DFT results

(110)-oriented ordered CoGa0.75Al0.25 surface in P4/mmm, 4.0 Å slab by PBEsol+DMFT → largest screened d-shell local moment in the paramagnetic phase 0.666 μB, largest unscreened (instantaneous) d-shell local moment 1.505 μB, QP mass enhancement 2.264